transition-state theory on HSE06-D3(BJ)//r²SCAN+rVV10 with a CCSD(T) cluster correction run on (101) surface of α-cristobalite SiO2 with 4.9 Q³ silanols per nm², reaction O-H* + SnCl4 → O-SnCl3* + HCl (first ligand exchange), 1.63 nm² supercell (remark: r2SCAN+rVV10 missed its lab check on barriers) finished: log10 of the rate constant (s⁻¹) for reaction from the adsorbed state at 300 °C = 4.4, log10 of the rate constant (s⁻¹) for reaction from the adsorbed state at 400 °C = 5.5